According to MACE-MPA-0 (machine-learned potential), TiNbO<sub>4</sub>(100) surface (Imm2, no. 44) (5.9 Å thick film) has a surface energy of 0.28 J/m². According to GGA-PBEsol, CoNiGeSi<sub>3</sub>(11-20) surface (R3m, no. 160) (5.7 Å thick film) has a surface energy of 1.62 J/m². According to GGA-PBEsol, HfZrSi<sub>2</sub>(100) surface (P2<sub>1</sub>/c, no. 14) (12.2 Å thick film) has a surface energy of 2.18 J/m². According to SevenNet-l3i5 (machine-learned potential), the (001) surface of NiAsSe (P213) (11.8 Å film) has a surface energy of 0.39 J/m². At the rigid-ion Morse (force field) level, TiGeO<sub>4</sub>(001) surface (P2<sub>1</sub>/c, no. 14) (9.8 Å thick film) shows a surface energy of 1.92 J/m². At the PBE+D3(BJ) level, the (100) surface of Ga4AlP5 (I-4m2) (7.7 Å film) (remark: doubtful: it includes the strain energy of another functional's geometry) shows a surface energy of 1.06 J/m². At the r²SCAN level, WGeSi(100) surface (I4mm, no. 107) (8.1 Å thick film) shows a surface energy of 2.43 J/m². At the GGA-PBEsol level, B2 HfRu(110) surface (Pm-3m, no. 221) (11.4 Å thick film) shows a surface energy of 2.58 J/m². According to GGA-PBEsol, hexagonal molybdenum phosphide(11-20) surface (4.8 Å thick film) (remark: doubtful: it includes the strain energy of another functional's geometry) has a surface energy of 2.58 J/m². At the GGA-PBEsol level, B2 cobalt aluminide(110) surface (Pm-3m, no. 221) (16.2 Å thick film) (remark: doubtful: it includes the strain energy of another functional's geometry) shows a surface energy of 2.54 J/m². According to PET-OMat-S (machine-learned potential), 2H-LiNbS<sub>2</sub>(10-10) surface (8.7 Å thick film) has a surface energy of 1.28 J/m². According to EAM (force field), the (11-20) surface of NiCu2Al (P3m1) (5.3 Å film) has a surface energy of 1.58 J/m². According to MACE-MPA-0 (machine-learned potential), CoFe(010) surface (P2<sub>1</sub>/m, no. 11) (12.0 Å thick film) has a surface energy of 2.44 J/m². At the PET-OMAD-S+D3(BJ) (machine-learned potential) level, zinc-blende hafnium carbide(110) surface (5.4 Å thick film) shows a surface energy of 2.43 J/m². In the lab, HfC (phase not stated) shows a mean surface energy of 2.13 J/m² (1723 K, multiphase equilibrium). At the MACE-MPA-0 (machine-learned potential) level, wurtzite cadmium telluride(11-20) surface (9.2 Å thick film) shows a surface energy of 0.14 J/m². According to PET-OMat-S (machine-learned potential), the (10-10) surface of HfN (P63/mmc) (8.2 Å film) has a surface energy of 1.53 J/m². According to DFT-LDA, Al<sub>2</sub>PAs(11-20) surface (R3m, no. 160) (5.9 Å thick film) (remark: doubtful: it includes the strain energy of another functional's geometry) has a surface energy of 1.03 J/m². According to r²SCAN, TaWSi<sub>4</sub>(010) surface (Cmmm, no. 65) (8.0 Å thick film) has a surface energy of 2.25 J/m². At the MACE-MPA-0 (machine-learned potential) level, ZrTiN<sub>2</sub>(110) surface (P4/mmm, no. 123) (8.9 Å thick film) shows a surface energy of 1.27 J/m². According to PBE+D3, tin dioxide(0001) surface (P3<sub>2</sub>21, no. 154) (10.4 Å thick film) has a surface energy of 0.83 J/m². According to GGA-PBEsol, a (100) slab of vanadium dioxide(R) (6.8 Å thick film) has a surface energy of 0.78 J/m². At the MACE-MPA-0 (machine-learned potential) level, HfThSi<sub>2</sub>O<sub>8</sub>(100) surface (I-4m2, no. 119) (10.3 Å thick film) shows a surface energy of 0.71 J/m². According to GGA-PBEsol, cobalt monoboride(001) surface (Pnma, no. 62) (3.9 Å thick film) has a surface energy of 3.50 J/m². At the GGA-PBE level, the (110) surface of ThSi2-type BaGe2 (I41/amd) (8.4 Å film) (remark: doubtful: it includes the strain energy of another functional's geometry) shows a surface energy of 0.54 J/m². According to PET-OMat-S (machine-learned potential), cadmium pyrovanadate(110) surface (C2/m, no. 12) (16.3 Å thick film) has a surface energy of 0.36 J/m². According to GGA-PBE, AgAl(11-20) surface (R-3m, no. 166) (8.9 Å thick film) has a surface energy of 0.84 J/m². According to EAM (force field), Ni<sub>2</sub>Au(100) surface (C2/m, no. 12) (13.1 Å thick film) has a surface energy of 1.12 J/m². At the GGA-PBEsol level, Ga<sub>3</sub>Al<sub>2</sub>As<sub>3</sub>Sb<sub>2</sub>(11-20) surface (R3m, no. 160) (6.2 Å thick film) shows a surface energy of 0.65 J/m². At the PET-OMat-S (machine-learned potential) level, Fe<sub>2</sub>CoNi(001) surface (Cmcm, no. 63) (6.1 Å thick film) shows a surface energy of 2.10 J/m². According to r²SCAN, rock-salt scandium monosulfide(110) surface (Fm-3m, no. 225) (3.6 Å thick film) (remark: doubtful: it includes the strain energy of another functional's geometry) has a surface energy of 1.11 J/m². According to PET-MAD-S 1.6 (machine-learned potential), Ge<sub>2</sub>BiSbTe<sub>5</sub>(010) surface (Cm, no. 8) (6.1 Å thick film) has a surface energy of 0.08 J/m². At the GGA-PBE level, the (110) surface of ZrCoBi (F-43m) (6.6 Å film) shows a surface energy of 1.47 J/m².